Calculated properties

A gain peak (mostly the antisymmetric C-H stretch of CH3 bonded to N; the 2nd highest in wavenumber of 3 such) in the infrared difference spectrum (after less before, reacting groups only, field normal to the surface, 20 cm-1 line width) of the step O-H* + HfCp(NMe2)3 → O-Hf(NMe2)3* + CpH on α-cristobalite SiO2(101) surface with 4.9 single silanol groups per nm² (simulation cell of 1.6 nm²) was studied in r²SCAN+rVV10 (remark: such values missed their lab check in r2SCAN+rVV10; the product may have lower forms), where its ν̃_harm equals 2997 cm^-1.